Simulation summary

DFT (LDA) gives trigonal Mg2CdZnO4 (space group P3m1) (under +4.5% shear between [1-100] and [0001]) an E_strain of 2.646 meV atom⁻¹ and a shear component of the stress tensor of 1.456 GPa. DFT-PBEsol gives rutile-type ZrO2 ((001) biaxial strain, ε = -1%) an E_strain of 2.984 meV atom⁻¹ and an average in-plane stress (σ_xx + σ_yy)/2 (tensile > 0) of -3.480 GPa. Tersoff (force field) predicts that cubic Si3C5 (space group P-43m) (ε_biax = -2.25% in the (001) plane, all other strains zero) has an E_strain of 216.7 meV atom⁻¹ and an average in-plane stress (σ_xx + σ_yy)/2 (tensile > 0) of -151.0 GPa. PET-OMat-S (machine-learned potential) gives ScInN2 (space group P-6m2) (+3.6% uniaxial strain along [0001]) an E_strain of 8.726 meV atom⁻¹ and a uniaxial stress σ (positive in tension) of 5.130 GPa. DFT-PBE predicts that orthorhombic Ba3Ti2SnO9 (space group Cmmm) (under +2.25% shear between [010] and [100]) has an E_strain of 1.855 meV atom⁻¹ and a shear component of the stress tensor of 1.973 GPa. DFT-PBEsol gives CdHg4S5 (space group R3m) (-1.6% biaxial strain in the (0001) plane) an E_strain of 3.859 meV atom⁻¹ and an average in-plane stress (σ_xx + σ_yy)/2 (tensile > 0) of -1.520 GPa. DFT-PBEsol gives rhombohedral ordered Ge0.4Si0.6 (space group R3m) ((0001) biaxial strain, ε = +2%) an E_strain of 10.09 meV atom⁻¹ and an average in-plane stress (σ_xx + σ_yy)/2 (tensile > 0) of 3.747 GPa. DFT (LDA) predicts that trigonal Te (space group P3121) (+0.75% shear strain between [1-100] and [11-20]) has an E_strain of 0.125 meV atom⁻¹ and a shear component of the stress tensor of 0.166 GPa. rigid-ion Morse (force field) predicts that cubic perovskite BaZrO3 (uniaxial [001] strain of +2.4%, laterally clamped) has an E_strain of 9.008 meV atom⁻¹ and a uniaxial stress σ (positive in tension) of 7.730 GPa. PBE+D3(BJ) predicts that trigonal Ti3MoS7Se (space group P3m1) (+1.2% [11-20] uniaxial strain) has an E_strain of 1.018 meV atom⁻¹ and a uniaxial stress σ (positive in tension) of 1.630 GPa. DFT-PBE gives orthorhombic CuGaAsBr (space group I212121) (-2.25% [100] uniaxial strain) an E_strain of 1.345 meV atom⁻¹ and a uniaxial stress σ (positive in tension) of -0.739 GPa. PET-OMat-S (machine-learned potential) gives monoclinic ordered In0.75Al0.25N (space group Pm) ((100) biaxial strain, ε = -0.75%) an E_strain of 1.465 meV atom⁻¹ and an average in-plane stress (σ_xx + σ_yy)/2 (tensile > 0) of -2.139 GPa. MACE-MPA-0 (machine-learned potential) gives monoclinic WTi3O8 (space group Cm) ((001) biaxial strain, ε = -0.8%) an E_strain of 0.971 meV atom⁻¹ and an average in-plane stress (σ_xx + σ_yy)/2 (tensile > 0) of -1.545 GPa. DFT (r2SCAN) gives trigonal MgCdZnO3 (space group P3m1) ((0001) biaxial strain, ε = +1%) an E_strain of 1.221 meV atom⁻¹ and an average in-plane stress (σ_xx + σ_yy)/2 (tensile > 0) of 1.448 GPa. DFT-PBE gives monoclinic Zn2As2O7 (space group C2/m) ((100) biaxial strain, ε = +1%) an E_strain of 1.248 meV atom⁻¹ and an average in-plane stress (σ_xx + σ_yy)/2 (tensile > 0) of 1.776 GPa. PBE+SOC predicts that trigonal ordered Ga0.25In0.75N (space group P3m1) (under +3.6% shear between [11-20] and [0001]) has an E_strain of 2.860 meV atom⁻¹ and a shear component of the stress tensor of 1.668 GPa. DFT (r2SCAN) predicts that monoclinic CdAuP3 (space group C2/m) ((010) biaxial strain, ε = -3%) (remark: doubtful: it includes the strain energy of another functional's geometry) has an E_strain of 28.26 meV atom⁻¹. DFT-PBE predicts that trigonal Pb6S5Se (space group P-3m1) ((0001) biaxial strain, ε = +2.4%) has an E_strain of 7.362 meV atom⁻¹ and an average in-plane stress (σ_xx + σ_yy)/2 (tensile > 0) of 1.765 GPa. PET-OMat-S (machine-learned potential) predicts that olivine-type LiMnAsO4 (+1% [001] uniaxial strain) (remark: not the ground state) has an E_strain of 0.499 meV atom⁻¹ and a uniaxial stress σ (positive in tension) of 1.332 GPa. rev-vdW-DF2 predicts that monoclinic Ge3Cl8 (space group P21/c) (+1.6% [010] uniaxial strain) has an E_strain of 0.637 meV atom⁻¹ and a uniaxial stress σ (positive in tension) of 0.487 GPa. PET-MAD-S 1.6 (machine-learned potential) gives cubic perovskite SrNbO3 (space group Pm-3m) ((001) biaxial strain, ε = -0.5%) an E_strain of 0.841 meV atom⁻¹ and an average in-plane stress (σ_xx + σ_yy)/2 (tensile > 0) of -2.066 GPa. PET-MAD-S 1.6 (machine-learned potential) predicts that hexagonal Nb3TiN4 (space group P-6m2) (ε_biax = -3% in the (0001) plane, all other strains zero) has an E_strain of 38.30 meV atom⁻¹ and an average in-plane stress (σ_xx + σ_yy)/2 (tensile > 0) of -20.45 GPa. MACE-MPA-0 (machine-learned potential) predicts that monoclinic TaSbO5 (space group Pm) (+1.2% [010] uniaxial strain) (remark: doubtful) has an E_strain of 3.684 meV atom⁻¹ and a uniaxial stress σ (positive in tension) of 6.763 GPa. DFT-PBEsol gives rhombohedral ordered Ga1.5Al0.5O3 (space group R3) (-0.75% [0001] uniaxial strain) an E_strain of 0.575 meV atom⁻¹ and a uniaxial stress σ (positive in tension) of -2.321 GPa.